[r2SCAN+rVV10] BiSb in Imm2, #44: formation energy from the elements = 0.0 eV/atom